{"formula": "methylated amorphous SiO₂ with 2.8 Si-CH₃/nm² and 1.4 OH/nm² (model of SiOCH)", "case": "reaction O-[C3H9Si]* + Ru(EtCp)2 → O-Ru(EtCp)* + [C3H9Si]EtCp (Ru(EtCp)2 = bis(ethylcyclopentadienyl)ruthenium) at a full inhibitor layer of hexamethyldisilazane (bound by SiMe3(NHSiMe3) + H* → SiC3H9* + SiC3H11N; 0.7 per nm²), A = 1.45 nm² per cell", "xc": "rev-vdW-DF2//r2SCAN+rVV10", "remark": "not checked against measurements; from a constrained structure, not a true saddle; one patch of a glass that a learned potential made; the slab may have a lower form", "apparent barrier (transition state vs. separated reactants) [eV]": 3.71, "activation energy E_a referenced to the adsorbed state [eV]": 4.36}